{"formula": "excess oxygen atom in a-Ni50Zr50", "case": "averaged over cells, most stable site half occupied in equilibrium with ideal triplet O2 gas", "xc": "PBEsol on rescaled r²SCAN geometries", "remark": "not checked against measurements; a site's energy may be too low, if the glass itself settled; a most stable site has a host atom moved to another place, and a lower one may have been missed; a learned potential made the glass", "log₁₀(P_gas/1 bar) at T = 25 °C": -163.7, "log₁₀(P_gas/1 bar) at T = 100 °C": -128.9, "log₁₀(P_gas/1 bar) at T = 400 °C": -67.5}
{"formula": "excess helium atom in a-Ti35Al15N50", "case": "mean over cells, most stable site half filled in equilibrium with ideal He gas", "xc": "RPBE on rescaled r²SCAN geometries", "remark": "not checked against measurements; the glass itself settled at a site, which makes this unsure; a most stable site has a host atom moved to another place, and a lower one may have been missed; a learned potential made the glass", "log₁₀(P_gas/1 bar) at T = 25 °C": 19.6, "log₁₀(P_gas/1 bar) at T = 100 °C": 16.8, "log₁₀(P_gas/1 bar) at T = 400 °C": 11.8}
{"formula": "excess chlorine atom in a-Ti42C17N41", "case": "avg. over cells, lowest-energy site occupancy 1/2, equilibrium with Cl2 (ideal gas)", "xc": "PBEsol on rescaled r²SCAN geometries", "remark": "not checked against measurements; a site's energy may be too low, if the glass itself settled; a most stable site has a host atom moved to another place, and a lower one may have been missed; a learned potential made the glass", "log₁₀(P_gas/1 bar) at T = 25 °C": -47.7, "log₁₀(P_gas/1 bar) at T = 100 °C": -36.3, "log₁₀(P_gas/1 bar) at T = 400 °C": -16.3}
{"formula": "an extra F atom in amorphous Ta4N", "case": "mean over cells, most stable site half filled in equilibrium with ideal F2 gas", "xc": "r²SCAN", "remark": "not checked against measurements; a most stable site has a host atom moved to another place, and a lower one may have been missed; a learned potential made the glass", "log₁₀(P_gas/1 bar) at T = 25 °C": -104.1, "log₁₀(P_gas/1 bar) at T = 100 °C": -81.5, "log₁₀(P_gas/1 bar) at T = 400 °C": -41.6}